DFT results

Within ωB97M-V//ωB97X-D3(BJ), the gas-phase dissociative ionization e⁻ + NiCp(OH) → NiCp⁺ + OH + 2 e⁻ (remark: not checked against measurements) is found to have a thermochemical threshold Eth(0 K) of 10.87 eV.

Within rev-vdW-DF2//r2SCAN+rVV10, the reaction P(SiH3)3(g) → P(SiH3)2* + SiH3* (dissociative adsorption) at the two atoms of one dimer (bare Si and bare Si) on H-terminated Si(001)-(2×1) except at the reaction site (2.36 nm² slab cell) (remark: r2SCAN+rVV10 missed its lab check on barriers) is found to have an activation energy with respect to the adsorbed reactant of 0.29 eV, a transition state energy with respect to the isolated reactants of -1.09 eV and an energy barrier of the reverse step of 1.43 eV.

Within B3LYP-D4/C-PCM, the first transition state in the aqueous cleavage of the Ge-O bond of Ge(OH)3-OSiH3 (a cluster model of SiGe's oxide) by H2PO4⁻ (3 further explicit waters, etchant at 1 mol/L, associative path; at this point: Ge-O forms) is found to have a length of the Ge–O bond to the leaving group of 1.794 Å, an absolute value of the imaginary frequency of 87 cm-1, an interatomic distance r(Ge-O) for the developing bond of 2.459 Å and a bond angle between the attacking and departing groups of 171 deg.

Within DFT (r2SCAN), a Zn atom (neighbours O at 2.04, 2.05, 2.17, 2.27 and 2.39 Å; H at 1.82 Å; nearest metal In at 3.10 Å; 1.82 Å from the defect) at interstitial H (charge -1; as H on metal; nearest metals Zn at 1.8 Å, In at 1.9 Å, Zn at 2.9 Å, Ga at 3.0 Å and Zn at 3.2 Å) in amorphous indium gallium zinc oxide with an atomic ratio of In:Ga:Zn = 1:1:2 (remark: not checked against measurements; a learned potential made the glass; usually not the lowest form at this charge; without the cell's charged background, about 0.2 eV higher per unit of positive charge; with the core hole its sign may differ) is found to have an initial-state Zn 1s binding energy relative to the average for zinc in the defect-free film of 0.05 eV and a Zn 1s BE shift (initial state only, same atom, defective minus pristine) of 0.30 eV.

The Pt(Ga) defect in InGaZnO4 [P2/m] (ordered-cation model, N↑ − N↓ equivalent to 1 μB at q = +2 and 0 μB at q = +1) was studied in DFT (r2SCAN) (remark: one charge would lose its carrier to a band; from an extrapolated curve; such barriers missed their lab check, and real ones can be far lower), where its Eb (Marcus), electron capture, q = +2 equals 0.61 eV and its non-radiative hole-capture barrier by Marcus theory, starting from charge state +1 equals 0.28 eV.

Within DFT (r2SCAN), layered hexagonal (held flat) GaN with Ca on 16.7% of the cation sites and Ti on 16.7% of the cation sites (stress-free, one quasi-random Ga32Ca8Ti8N48 cell) (remark: not checked against measurements) is found to have a ΔE vs. wurtzite (B4) of 281.4 meV per formula unit.

Within DD-RSH-CAM, the As(Hf) defect in CdI2-type HfS2 (remark: may be too shallow; a less sure level; this method missed its lab check on levels) is found to have an E_ZPL (electron capture, initial charge 0) of 1.53 eV, a relaxation energy for electron capture in charge state 0 of 0.38 eV, a mean phonon energy Eph for capture of an electron by the 0 charge state of 33 meV, a S (Huang–Rhys, lower bound) for e⁻ capture at q = 0 of 11.6, a classical ΔEb for nonradiative electron capture at charge 0 of 0.88 eV and a luminescence band maximum for radiative capture of an electron by the defect with charge 0 of 1.15 eV.

Within transition-state theory on HSE06-D3(BJ)//r2SCAN+rVV10, the etch step (*N)2SiF2 + HCOOH(g) → (*N)SiF2(OCHO) + *NH (HCOOH breaking the Si-N back bond; once the site has reacted with 1 HF; the site also has a dative bond to *NH2) on β-Si3N4(0001) with NH2 and NH coverages of 6.0 and 6.0 nm⁻² (periodic slab with a lateral area of 1.50 nm²) (remark: r2SCAN+rVV10 missed its lab check on barriers) is found to have a log10 reaction rate (s⁻¹ per free site, from gas, 1 Torr, 250 °C) of -25.8, a log10 reaction rate (s⁻¹ per free site, from gas, 1 Torr, 600 °C) of -15.6, a log10(k/s⁻¹) for barrier crossing from the adsorbed state at 25 °C of -45.4, a log10(k/s⁻¹) for barrier crossing from the adsorbed state at 250 °C of -21.1 and a log10(k/s⁻¹) for barrier crossing from the adsorbed state at 600 °C of -8.3.

Ru(MeCp)2 adsorbed on Ru(0001) was studied in r2SCAN+rVV10//rev-vdW-DF2 (remark: the same calculation in rev-vdW-DF2 missed its lab check), where its chemisorption or physisorption energy (negative if bound) equals -1.64 eV and its formation energy referenced to solid Ru and gas-phase CH4 and H2 equals 12.80 eV.

Within DLPNO-CCSD(T)/CBS//B3LYP-D4 plus ωB97M-V/SMD solvation, the aqueous oxidation of the Si-H bond of Si(SiH3)(CH3)(OH)-H (a cluster model of silicon with carbon) by HO2⁻ (stepwise oxidative pathway, 1 M etchant, 3 added explicit waters) (remark: this method missed its lab check) is found to have a ΔG‡(25 °C, largest rise from reactants or any earlier minimum) of 53.8 kJ/mol and a log10 of the per-bond transition state theory rate in s⁻¹ at 25 °C in 1 M etchant of 3.4.

Within PBE0-D3(BJ), the gas-phase reaction Al(N(CH3)2)Br2 → AlHBr2 + CH3NCH2 (remark: not checked against measurements) is found to have a molar enthalpy of reaction at 298 K of 193.4 kJ/mol and a reaction entropy at 298 K and 1 bar of 172 J/(mol K).

thermal ALD of CoSi2 on Si-terminated CoSi2(111) from Co(iPr-amd)2, then SiCl4, then H2 (doses: 10 Pa for 2 s then 100 Pa for 10 s then 100 Pa for 10 s, with 5 s purges, iPr-amd: N,N'-diisopropylacetamidinate) was studied in a mean-field microkinetic model on RPBE//rev-vdW-DF2 (worse than guessing on published processes) (remark: this model missed its lab check; growth from the precursor alone may be false; the precursor already loosens a ligand as it lands; the model has no sink for the precursor's carbon, so any that stays limits growth; the precursor may be bound too weakly, as this method favours another spin; saturation is unsure, as dense layers rebuild the surface; no growth of CoSi2; that may be false, as this functional puts deposition too far uphill), where its net growth per cycle (GPC) of Co at 400 °C equals 0.00 atoms/nm² and its net growth per cycle (GPC) of Si at 400 °C equals 0.00 atoms/nm².

electron-impact ion-pair formation of Se⁺ and Cl⁻ from gas-phase SeCl was studied in PBE0-D3(BJ)//ωB97X-D3(BJ) (remark: not checked against measurements), where its thermochemical threshold Eth(0 K) equals 9.02 eV.

Within PBE0-D3(BJ), gaseous SnCl3(dmae) (dmae: 2-dimethylaminoethoxo) is found to have a dipole moment of the molecule, μ of 7.44 D, an energy of the highest occupied molecular orbital of -8.23 eV, a calculated HOMO-LUMO energy gap of 6.15 eV, a zero-point vibrational correction of 393.9 kJ/mol, a S°_298 of 486 J/(mol K) and a wavenumber of the strongest IR-active mode in the harmonic approximation of 366 cm-1.

an interlayer of fluorine (3.3 atoms/nm²) sandwiched between the Al-terminated and Al2-terminated (110) surfaces of θ-phase CuAl2 (stacking from bottom to top, close-packed rows parallel) was studied in r2SCAN + Landauer transport (remark: this method missed its lab check on sharp joins of pure metals; an idealized interface), where its area-normalized resistance equals 0.334 fΩ m², its 1 − T̄ (T̄ = mean electron transmission probability) equals 23.0 % and its specific Landauer conductance (per unit area) equals 0.6893 ×10¹⁵ S/m².

Within CCSD(T)//PBE0-D3(BJ), the gas-phase reaction ZrCl4(C2H4) → ZrCl4 + C2H4 (remark: not checked against measurements) is found to have a BDE_298 of 18.1 kJ/mol.

The Ti(i) defect in ScAl7N8 [Cm] (ordered phase of the alloy) was studied in hybrid DFT (HSE06) (remark: a lower state may be missing; less sure for a partly filled d or f shell; a charge may not be stable; the host's gap may be too narrow; this method missed its lab check), where its (0/3-) level relative to the valence band maximum equals 5.13 eV and its (0/3-) level's depth below the conduction band minimum equals 0.25 eV.

the conversion of adsorbed AlH(CH3)2F and adsorbed TiF3 into adsorbed Ti(CH3)F3 and adsorbed AlH(CH3)F on Al-terminated Al3Ti(110) was studied in harmonic transition-state theory on optB88-vdW//rev-vdW-DF2 (remark: the same calculation in rev-vdW-DF2 missed its lab check on barriers), where its log10 of the forward rate constant in s⁻¹ at 200 °C, per site at unit coverages equals 6.7, its log10 of the forward rate constant in s⁻¹ at 300 °C, per site at unit coverages equals 7.5, its log10 of the forward rate constant in s⁻¹ at 400 °C, per site at unit coverages equals 8.1 and its log10 of the reverse rate coefficient in s⁻¹ per surface site at 300 °C, for unit coverages of the reacting species equals 4.2.

Within ωB97M-V//r2SCAN+rVV10, the reaction Al* + 3 F* + 2 pyridine(g) → Al vacancy + AlF3(py)2(g) (py = pyridine) at a top Al atom (originally bonded to 4 F and 2 O) on AlOF (amorphous) (restructured surface, 1.39 nm² supercell) (remark: not checked against measurements; one site of one small amorphous model) is found to have an overall reaction energy, normalized per atom removed of 2.62 eV.

Within harmonic transition-state theory on rev-vdW-DF2, the reaction Ni(CH2CHCH2)(Cp)* → Ni(Cp)* + CH2CHCH2* on Ni(111) (remark: this method missed its lab check on barriers; the path may rise further; only an estimate, as no saddle converged) is found to have a log10 of the rate constant of the forward reaction in s⁻¹ at 200 °C of 5.6, a log10 of the rate constant of the forward reaction in s⁻¹ at 300 °C of 6.7, a log10 of the rate constant of the forward reaction in s⁻¹ at 400 °C of 7.5, a log10 of the reverse rate coefficient in s⁻¹ per surface site at 300 °C, for unit coverages of the reacting species of -6.5 and a log10 of the reaction probability per incident gas molecule at 300 °C of -0.8.

Within PBEsol at r2SCAN's lattice, F on O's site in HfSiO4 [I41/amd] (charge +1, Cs symmetry) is found to have a F-Si bond distance at the defect site of 1.687 Å.

Within RPBE ΔSCF on r2SCAN+rVV10 geometries, a Cl atom (bonded to Si, and to Co of the surface) of intact adsorbed SiMe3Cl on bare Co(0001) surface (adsorbed at an areal density of 1.19/nm²) (remark: its lab check passed, but had no case like this; at best metastable, as a reacted form is lower) is found to have an EB(Cl 2p3/2) (EF = 0, calibrated to one experimental line) of 199.69 eV.

Within rev-vdW-DF2, the reaction Al(C2H5)2(Cp)* → Al(C2H5)2* + (Cp)* on Al/Rh-terminated RhAl(110) is found to have a r(Al···C) of the scissile bond in the transition structure of 3.21 Å, a rigid-slab imaginary frequency at the first-order saddle point, given as a positive number of 126 cm-1, a Q_ads^TS (Bader, net) of 0.24 e and a zero-point vibrational energy correction to the forward reaction barrier of -0.05 eV.

An O atom (bonded to 2 In and 2 Zn at 1.98 to 2.36 Å) in amorphous oxide of In and Zn in the atomic ratio 1:2 (pristine, quenched model 1) was studied in DFT (r2SCAN) (remark: such values missed their lab check; a learned potential made the glass), where its NQCC C_Q for ¹⁷O equals 2.15 MHz and its quadrupole asymmetry parameter η equals 0.38.